{"formula": "Hf3ZrO8", "sg": "Amm2, #38", "case": "(001) biaxial strain, ε = -0.75%", "xc": "PET-OMat-S+D3(BJ) (machine-learned potential)", "cell volume per atom [Å³ per atom]": 11.0}